## EuAgBi [P63/mmc]
r2SCAN+rVV10 results
formation energy per atom: -0.69 eV per atom

## Er1 Nb6 Sn5 [R-3m, No. 166]
r2SCAN results
formation energy per atom: -0.36 eV per atom

## Ti6MoNi5 [Immm]
r2SCAN results
formation energy per atom: -0.31 eV per atom

## Ni6 Sb1 Y12 [Im-3, No. 204]
r2SCAN results
formation energy per atom: -0.41 eV per atom

## Cu5 La2 Zn1 [Cmcm, No. 63]
r2SCAN results
formation energy per atom: -0.16 eV per atom

## La1 Rb2 Se4 U1 [P2/m, No. 10]
r2SCAN+rVV10 results
formation energy per atom: -1.85 eV per atom

## Bi6 Sc5 Zr5 [Amm2, No. 38]
r2SCAN results
formation energy per atom: -0.59 eV per atom

## Ac2 Np1 O8 Rb1 [P2/m, No. 10]
r2SCAN results
formation energy per atom: -2.80 eV per atom

## Zr4IrAu [F-43m]
r2SCAN results
formation energy per atom: -0.58 eV per atom

## Tl4MgCl6 [R-3c]
r2SCAN+rVV10 results
formation energy per atom: -1.49 eV per atom

## Ni3 S4 [C2/m, No. 12]
r2SCAN results
formation energy per atom: -0.40 eV per atom
expt.: Ni3 S4 (Fd-3m): formation enthalpy -301.2 kJ/mol (298 K)

## C2 Hf4 N1 [C2/m, No. 12]
r2SCAN results
formation energy per atom: -1.14 eV per atom

## C6H10ClNO [C2/c, No. 15]
r2SCAN+rVV10 results
formation energy per atom: -0.28 eV per atom

## Co2 Ta1 Te2 [Pnma, No. 62]
r2SCAN+rVV10 results
formation energy per atom: -0.26 eV per atom

## Ca1 Fe1 O14 P4 V1 [P1, No. 1]
r2SCAN+U results
formation energy per atom: -2.56 eV per atom

## Fe13 Ir3 [P4/mmm, No. 123]
r2SCAN results
formation energy per atom: -0.13 eV per atom

## Ga2 Mg4 Zn1 [Cmcm, No. 63]
r2SCAN results
formation energy per atom: -0.06 eV per atom

## As4 Co1 La2 Rh3 [P-4m2, No. 115]
r2SCAN results
formation energy per atom: -0.98 eV per atom

## ScVRu2 [Fm-3m]
r2SCAN results
formation energy per atom: -0.50 eV per atom

## Na5MoO4N [Cmcm]
r2SCAN results
formation energy per atom: -1.65 eV per atom

## CsNaVTe3 [Cmcm]
r2SCAN+rVV10 results
formation energy per atom: -0.82 eV per atom

## SrPdO3 [C2221]
r2SCAN results
formation energy per atom: -1.62 eV per atom

## C20H12Cl4N2O2 [P-1, No. 2]
r2SCAN+rVV10 results
formation energy per atom: -0.09 eV per atom

## As7 Ni12 Pr2 [P-6, No. 174]
r2SCAN results
formation energy per atom: -0.54 eV per atom

## Ca8Cu3In4N5 [Immm]
r2SCAN results
formation energy per atom: -0.74 eV per atom

## Ba1 Hf1 Pd1 Se3 [Cmcm, No. 63]
r2SCAN results
formation energy per atom: -1.52 eV per atom

## Cl1 Ga1 I2 [P-1, No. 2]
r2SCAN+rVV10 results
formation energy per atom: -0.81 eV per atom

## La4 Te3 Zn1 [Cmmm, No. 65]
r2SCAN+rVV10 results
formation energy per atom: -1.43 eV per atom

## Ti8In2Sb [C2/m]
r2SCAN results
formation energy per atom: -0.26 eV per atom

## Ir1 Sr6 Zn2 [P2_1/c, No. 14]
r2SCAN results
formation energy per atom: -0.14 eV per atom

## Ni1 Pt1 V1 [Imm2, No. 44]
r2SCAN results
formation energy per atom: -0.45 eV per atom

## Cl1 O8 Pa1 S2 [P-3m1, No. 164]
r2SCAN results
formation energy per atom: -1.97 eV per atom